Simulation summary

ωB97M-V//ωB97X-D3(BJ) gives Br atom elimination from MoClBr4 upon gas-phase electron capture to leave the MoClBr3⁻ anion (remark: not checked against measurements; unsure, as CCSD(T) disagrees) a thermodynamic threshold energy at 0 K of -2.06 eV.